Computed values

- baddeleyite-type HfO<sub>2</sub>, Bi at the Hf position, total spin moment of 1 μB in the 0 charge state and 0 μB in the -1 charge state: HSE (remark: one charge is never the lowest (negative U)) transition level ε(0/−) measured from the VBM 1.95 eV, transition level ε(0/−) measured down from the CBM 3.77 eV
- bare copper(111), inhibitor layer of methoxytrimethylsilane (bound by SiMe3(OMe) → SiC4H11O* + ½ H2), lateral cell area: 1.48 nm²: optB88-vdW//r2SCAN+rVV10 (remark: r2SCAN+rVV10 missed its lab check on layers' densities and losses; the full layer is bonded otherwise than a lone molecule; the full layer is unfavourable at 200 °C and 100 Pa; this layer may not form) incremental reaction energy per molecule from 2 to 2.7 molecules per nm² 0.02 eV, incremental reaction energy per molecule from 2.7 to 3.4 molecules per nm² 1.24 eV
- reaction COH* → OH* + C* on IrSi(011): non-spin-polarized r2SCAN+rVV10//rev-vdW-DF2 in VASP (remark: the same calculation in rev-vdW-DF2 missed its lab check; these minima needn't be the lowest) E<sub>TS</sub> − E<sub>min</sub>, with min the local minimum just before the transition state 1.034 eV, reverse barrier from the local minimum just after the transition state 1.148 eV
- splitting of Al(C2H5)Cl2* into AlCl2* and C2H5* on the RuAl(100) surface with aluminum as the outermost layer: r2SCAN+rVV10//rev-vdW-DF2 (remark: the same calculation in rev-vdW-DF2 missed its lab check) activation energy from the adsorbed reactant 1.28 eV, transition-state energy referenced to the vapour-phase reactant -1.10 eV
- dissociative electron capture by gaseous RhF<sub>5</sub> to give RhF<sub>4</sub>⁻ and atomic fluorine: PBE0-D3(BJ)//ωB97X-D3(BJ) (remark: not checked against measurements) thermochemical threshold at 0 K -3.33 eV
- SiO<sub>2</sub>(0001) (α-quartz, initially bare, Si-O-Si terminated) after O → 2 Cl substitution at 7.0 sites/nm², reaction O(surface) + 2 HCl(g) → 2 Cl(surface) + H2O(g), lateral cell area of 1.44 nm²: RPBE//r2SCAN+rVV10 (remark: not checked against measurements; a rebuilt layer, which a real surface needn't reach) mean ΔE<sub>rxn</sub> from zero up to this coverage 0.28 eV, mean energy change of the reaction on going from 4.9 nm⁻² to this coverage 0.23 eV
- zincblende GaAs, vacant As site, charge 0, spin 1/2, about Cs symmetry, nucleus: As with 4 Ga at 2.45 to 2.46 Å, 6.28 Å from the atom with the most spin, mean of 2 alike: DD-PBE0 on HSE06 geometries (remark: this charge is never the stable one) spin density integrated over the atom's Voronoi cell 0.018 electrons
- reaction Al(CH3)2(Cp)* → Al(CH3)2* + (Cp)* on Al-terminated θ-CuAl2(001): RPBE//rev-vdW-DF2 (remark: DFT didn't follow the whole path; the reactant is unbound in this method, so this means little; the top lies below the separated reactants or products) activation energy from the adsorbed reactant -0.01 eV
- amorphous InGaZnO4 of low density (4.75 g/cm³), O atom (bonded to 2 In and 1 Ga; 2.99 Å from the defect) at an O vacancy (charge +2; the missing O was bonded to 1 In, 1 Ga and 1 Zn; nearest metals In at 2.4 Å, Zn at 2.5 Å, Ga at 3.0 Å, Ga at 3.4 Å and Zn at 3.8 Å): r²SCAN (remark: not checked against measurements; a learned potential made the glass; includes a lasting rearrangement of the glass; without the cell's charged background, about 0.2 eV higher per unit of positive charge; with the core hole its sign may differ) ΔE<sub>B</sub>(O 1s, initial state) with respect to the pristine-film O average -0.17 eV, initial-state ΔBE(O 1s) vs. the same atom without the defect -0.05 eV
- an isolated pair of neutral Cl and Ag atoms, lowest electronic state found, classical scattering by the repulsive part of the potential, by centre-of-mass energy: scalar-relativistic r2SCAN (remark: not checked against measurements) diffusion cross section at 100 eV 3.82 Å², diffusion cross section at 300 eV 2.38 Å², diffusion cross section at 1000 eV 1.29 Å², diffusion cross section at 3000 eV 0.627 Å²
- wurtzite GaN, Li at the Ga position, total spin moment of 3 μB in the +1 charge state and 2 μB in the 0 charge state: r²SCAN (remark: the same atoms are lower as another defect; the spin is unsure; one charge would lose its carrier to a band; such energies were too low in their lab check) vertical emission energy for radiative capture of an electron by the defect in charge state +1 2.26 eV, vertical excitation energy from the VBM to the defect level, initial charge state +1 0.11 eV
- gas-phase reaction ReCp(CO)2(thf) → ReCp(CO)(thf) + CO, thf: tetrahydrofuran: a collision-limit estimate on PBE0-D3(BJ) (remark: not checked against measurements) log10 of the upper-bound first-order rate constant (s⁻¹) in the high-pressure limit at 200 °C -11.9, log10 of the upper-bound first-order rate constant (s⁻¹) in the high-pressure limit at 300 °C -6.6, log10 of the upper-bound first-order rate constant (s⁻¹) in the high-pressure limit at 400 °C -2.9
- the reaction Al(CH3CH(CH2)CH3)2(N(CH3)2)* → Al(CH3CH(CH2)CH3)2* + N(CH3)2* on Al-terminated γ-TiAl(110): r2SCAN+rVV10//rev-vdW-DF2 (remark: this method puts whole depositions too far uphill; the slab's lower magnetic state isn't used) ΔE of reaction with adsorbates at infinite separation 0.02 eV
- the gas-phase ligand exchange SnCl2 + Al(CH3)3 → Sn(CH3)Cl + Al(CH3)2Cl: r2SCAN-D4//ωB97X-D3(BJ) (remark: not checked against measurements) ΔH<sub>rxn</sub> at 298 K -13.2 kJ/mol
- HfO2/nitrided SiO2 on Si(001), Si atom (bonded to 3 O at 1.62 to 1.69 Å and 1 N at 1.67 Å; at the SiO2/HfO2 interface nearest the channel's lower face) in a stack: PBEsol ΔSCF on HSE06 geometries (remark: atoms' shifts narrowly missed their lab check; one small model of the interface; a final state kept from drawing electrons into an empty level; the frozen core made Si's shifts 12% too large in test molecules) core-level shift (CLS) of Si 2p from its mean binding energy at interior sites of the silicon layer 2.96 eV, initial-state (IS) term of the Si 2p core-level shift (CLS) with the mean line inside the Si taken as zero 1.19 eV, Si 2p final-state shift vs. the mean BE inside the Si layer 1.77 eV
- clean monoclinic ZrO<sub>2</sub>(-111) surface, C atom (in C2H6N; bonded to 3 H and N; C-N 1.44 Å) of reacted Zr(NMe2)4 (split into C6H18N3Zr (on O and Zr) and C2H6N (on Zr)), 0.75 nm⁻² coverage: r2SCAN ΔSCF on r2SCAN+rVV10 geometries (remark: its lab check passed, but had no case like this; other products may be lower) binding energy E<sub>b</sub> of the carbon 1s level with respect to the vacuum level of the surface without adsorbates (calibrated to one measured line) 290.07 eV
- H-terminated Si(100)-(2×1) (one H per dimer atom), Cl atom (bonded to Si of the surface) of reacted SOCl2 (split into ClOS (on Si) and Cl (on Si)), 0.85 nm⁻² coverage: r2SCAN+rVV10 (remark: other products may be lower) interatomic distance of the Cl-Si bond (adsorbate to substrate) 2.08 Å, height z (z = 0 at the top heavy atom of the adsorbate-free surface) 2.0 Å
- isolated system of one neutral hydrogen atom and one neutral sodium atom, positive sign corresponds to δ+ on Na, lowest electronic state obtained: scalar-relativistic r2SCAN permanent dipole moment (PDM) at R = 0.6 Å 2.16 D, permanent dipole moment (PDM) at R = 0.7 Å 2.65 D, permanent dipole moment (PDM) at R = 0.8 Å 3.17 D, permanent dipole moment (PDM) at R = 0.9 Å 3.66 D, permanent dipole moment (PDM) at R = 1 Å 4.07 D, permanent dipole moment (PDM) at R = 1.1 Å 4.41 D
- loss of one H atom from adsorbed CoH(PF<sub>3</sub>)<sub>4</sub> to the Al/Co-terminated CoAl(110) surface, leaving Co(PF<sub>3</sub>)<sub>4</sub>* and H*: r2SCAN+rVV10//rev-vdW-DF2 (remark: this method puts whole depositions too far uphill; the slab's lower magnetic state isn't used) ΔE of reaction with adsorbates at infinite separation -2.24 eV
- polar orthorhombic (Pca21) HfO2 with Mg on 3.12% of the cation sites and compensating vacancies on 1.56% of the O sites, (001) film at +1% biaxial strain, one quasi-random Hf31MgO63 cell, single domain, axis 1 the long one and 3 along the polarization as counted from fluorite: DFT-LDA (remark: not checked against measurements) elastic constant C<sub>44</sub> 88 GPa, elastic constant C<sub>55</sub> 86 GPa, elastic constant C<sub>66</sub> 123 GPa
- H<sub>2</sub>O<sub>2</sub> on a Si<sub>0.5</sub>Ge<sub>0.5</sub>(100) slab with Si-bound OH and Ge-bound H on each dimer, on alternating sides of the row, molecularly adsorbed at 0.82 per nm²: HSE06-D3//r2SCAN+rVV10 (remark: not checked against measurements; one random arrangement of the alloy; at best metastable, as a reacted form is lower in r2SCAN+rVV10) adsorption energy (negative if bound) -0.66 eV
- reaction step from RuF5* and BH2* to RuF4* and BH2F* on the Ru(0001) facet: rev-vdW-DF2 (remark: this method puts whole depositions too far uphill; a bond is so stretched that an adsorbate may be little more than its pieces) ΔE of reaction with adsorbates at infinite separation -1.29 eV
- *CH<sub>3</sub>CHCHC → *CH<sub>2</sub>CHCHC + *H over Ir(111): RPBE//rev-vdW-DF2 activation energy from the adsorbed reactant 0.84 eV
- Pca2₁ Hf<sub>0.5</sub>Zr<sub>0.5</sub>O<sub>2</sub> with 12.5% La on cation sites, compensated by vacancies on 3.12% of O sites, (001) epitaxial film, +2% biaxial strain, alloy modeled by one Hf<sub>14</sub>Zr<sub>14</sub>La<sub>4</sub>O<sub>62</sub> SQS: r2SCAN+rVV10 (remark: the polar phase is strongly distorted) effective coordination number of lanthanum 7.1, mean bond length around La 2.445 Å, effective coordination number of hafnium 6.4, mean bond length around Hf 2.140 Å, effective coordination number of zirconium 6.1, mean bond length around Zr 2.138 Å